{"formula": "NaTl(SO4)2", "sg": "C2/m", "xc": "r2SCAN+rVV10", "bulk modulus [GPa]": 40}
{"formula": "strontium niobium oxide (Sr₅Nb₅O₁₇)", "sg": "No. 58", "xc": "r2SCAN", "surface energy of the lowest termination of the easiest face [J/m²]": 0.48, "work function of the lowest termination of the easiest face [eV]": 3.55}
{"formula": "Nb-Au-Al compound NbAuAl₂", "sg": "No. 123", "case": "(1 0 2) slab, slab: large", "xc": "r2SCAN", "adsorption energy of H by r2SCAN [eV]": -0.66}
{"formula": "Ca-Nd-In compound CaNd₅In₃", "sg": "No. 189", "xc": "r2SCAN", "formation energy [eV/atom]": -0.51}
{"formula": "Zn(N3)2", "sg": "P21/c", "xc": "r2SCAN+rVV10", "density [g/cm³]": 2.66, "energy above competing phases [meV/atom]": 405, "cohesive energy [eV/atom]": 4.00}
{"formula": "ordered CdTe₀.₂₅Se₀.₇₅", "sg": "No. 25", "xc": "r2SCAN", "formation energy [eV/atom]": -0.71}
{"formula": "ZnC₂Se₂O₆F₆", "sg": "No. 148", "xc": "HSE06+D3", "theoretical band gap [eV]": 5.71}
{"formula": "ordered SrSe₀.₅S₀.₅", "sg": "No. 166", "xc": "r2SCAN+rVV10", "formation energy [eV/atom]": -2.43}
{"formula": "Dy₃NTe₃", "sg": "No. 14", "xc": "r2SCAN+rVV10", "remark": "4f moments left out", "magnetic moment [μB/atom]": 0.00}
{"formula": "titanium aluminum germanide (Ti₄AlGe₇)", "sg": "No. 119", "case": "(1 1 4) slab", "xc": "r2SCAN", "surface energy [J/m2]": 1.32}
{"formula": "Cu2GaAlSe2S2", "sg": "C2", "case": "neutral Cu vacancy", "xc": "r2SCAN", "change of the net moment by a vacancy [μB]": 0.00}
{"formula": "iron vanadium oxide (FeV₂O₆)", "sg": "No. 12", "xc": "r2SCAN+U", "remark": "the magnetic order is undecided", "largest atomic moment [μB]": 3.37, "magnetisation [T]": 0.00, "lead of parallel spins over the best other order [meV per magnetic atom]": -0.4}